- cubic GaAs (110) grown on tetragonal SnO2 (100): r²SCAN+rVV10 work of separation 0.86 J/m², shortest distance across 1.87 Å, interface dipole -0.91 eV
- amorphous Zr0.9Sr0.1O1.9 on monolayer MoTe2: r2SCAN (remark: a learned potential made the glass; this method failed its lab check) insulator density 5.159 g/cm³, insulator's optical permittivity 4.342
- chalcopyrite ZnSnSb2 (110)/γ-AgI (110) interface: HSE06 (remark: not checked against measurements) valence offset (film less substrate) 1.15 eV, conduction offset (film less substrate) -0.76 eV
- rhombohedral Ti5Al2C3 (0001) grown on orthorhombic InGaN2 (100) [wurtzite (11-20)]: r²SCAN+rVV10 shortest distance across 1.95 Å, interface dipole 1.20 eV
- Fe (110) on AlF3 (01−12) (rhombohedral trifluoride structure): r²SCAN+rVV10 spacing 1.82 Å
- Hf2Ga contact to GaN (0001): r2SCAN interface energy -3.08 J/m²
- chalcopyrite CuInTe2 (110)/chalcopyrite AgAlTe2 (110) interface: r²SCAN+rVV10 (remark: not checked against measurements) valence offset (film less substrate) 0.55 eV, conduction offset (film less substrate) -0.74 eV
- Pa-3 RuTe2(100) on F-43m SiC(110): r²SCAN+rVV10 work of separation 1.43 J/m², shortest distance across 2.13 Å, interface dipole -0.51 eV
- InP3 contact to GaAs (001): r2SCAN interface energy 0.71 J/m²
- Pm-3m CuAu3(110) on R3m BaTiO3(11-20): r²SCAN+rVV10 with HSE06 band edges (remark: this method failed a lab check: a barrier's change between two metals on one substrate) electron barrier 0.64 eV, hole barrier 3.03 eV
- hexagonal WS2 (0001) grown on hexagonal MoSe2 (0001): r²SCAN+rVV10 work of separation 0.36 J/m², shortest distance across 3.67 Å, interface dipole 0.04 eV
- CsCl-type NdCd (110) grown on tetragonal InGaSb2 (100) [zincblende (110)]: r²SCAN+rVV10 (remark: this method failed a lab check: work of separation) work of separation 1.51 J/m²